formula; system; theory; remark; oxygen-17 quadrupolar coupling C_Q [MHz]; η (EFG)
amorphous Ga-Zn mixed oxide with a molar Ga-to-Zn ratio of 5:1; "O atom (bonded to 2 Ga and 1 Zn; to 2 Ga and 2 Zn without the defect; 2.38 Å from the defect) at interstitial H (charge +1; as a hydroxyl; nearest metals Ga at 2.5 Å, Ga at 2.5 Å, Zn at 2.5 Å, Zn at 2.5 Å and Ga at 2.6 Å)"; r²SCAN; "such values missed their lab check; a learned potential made the glass; includes a lasting rearrangement of the glass; the sign means little, as η is near 1"; -4.11; 0.99